First-principles data

compound	space group	functional	remark	ΔE$_{mix}$ vs. R$\bar{3}$m As$_{2}$Te$_{3}$ and R$\bar{3}$m P$_{2}$Te$_{3}$ [meV/atom]
AsP$_{3}$Te$_{6}$	Pm	r2SCAN+D3(BJ)	doubtful: the cell and its end members may not have kept one structure	-4.855